Crystal & Method & Remark & Activation energy for crossing the sheet from the site where it lands [eV] \\
\hline
one C atom on free-standing graphene with a single C vacancy whose 3 rim atoms are replaced by N & r2SCAN+rVV10 & r2SCAN+rVV10 missed the one such barrier measured; the atom falls into the opening, which then holds it; leaving the opening costs more; changing places with one of the sheet's atoms may be far easier & 0.00 \\